| crystal | symmetry | system | functional | result |
|---|---|---|---|---|
| CaS₃Sn | #148 | - | r2SCAN+rVV10 | ΔHf -1.24 eV per atom |
| rock-salt BaPo | - | - | r2SCAN+rVV10 | ΔHf -1.86 eV per atom |
| I₂Mg₉Se₈ | #166 | - | r2SCAN+rVV10 | mean atomic volume 22.2 Å^3/atom |
| Be₃Se₄Zn | #121 | temperature: 300, bands: hse06, carriers: holes, doping: 19 | phonons at Γ and the response to a field (r2SCAN) | static dielectric constant used in AMSET 8.1; effective phonon energy for polar optical scattering 48 meV |